First-principles data

Q: What does GGA-PBEsol give for lanthanum yttriate (Imma)?
A: The energy difference ΔE with respect to the Pnma phase is 34.38 meV per atom.

Q: What does PET-OMAD-S (machine-learned potential) give for tungsten monophosphide (I4_1md)?
A: The energy difference ΔE with respect to the Pnma phase is 12.08 meV per atom.

Q: What does RPA@r2SCAN give for calcium dihydride (Fm-3m)?
A: The energy difference ΔE with respect to the Pnma phase is 14.99 meV per atom.

Task: estimate the HSE result for TlAgTe (P4/nmm) (remark: doubtful: it includes the strain energy of another functional's geometry).
Answer: energy difference ΔE with respect to the Pnma phase 0.45 meV per atom

Q: What does r²SCAN give for yttrium orthoscandate (P6_3/mmc)?
A: The energy difference ΔE with respect to the Pnma phase is 21.34 meV per atom.

Q: What does HSE give for hafnium monosilicide (Cmcm) (remark: doubtful: it includes the strain energy of another functional's geometry)?
A: The energy difference ΔE with respect to the Pnma phase is 8.91 meV per atom.

Q: What does GGA-PBEsol give for tetragonal rutile stannic oxide?
A: The energy difference ΔE with respect to the Pnma phase is -132.6 meV per atom.

Q: What does AM05 give for nickel monogermanide (P6/mmm) (remark: doubtful: it includes the strain energy of another functional's geometry)?
A: The energy difference ΔE with respect to the Pnma phase is 87.56 meV per atom.

Task: estimate the rSCAN result for PtHfSi (P-62m) (remark: doubtful: it includes the strain energy of another functional's geometry).
Answer: energy difference ΔE with respect to the Pnma phase 57.49 meV per atom

Q: What does WC give for C2S (P2_1/m) (remark: doubtful: it includes the strain energy of another functional's geometry)?
A: The energy difference ΔE with respect to the Pnma phase is 39.22 meV per atom.